## SnGeSe4, 2D slab
DFT (PBE) results
ionization energy: 5.81 eV

## InGa2P3 (Cmc21), (110) surface, 7.7 Å film
r2SCAN meta-GGA results
ionization energy: 5.75 eV